Computed values

[HSE06] Ta2Co (I4/mcm), Ti substituting for Ta, 1 in 16: density of states within about 0.4 eV of the Fermi energy = 0.648 states/eV per atom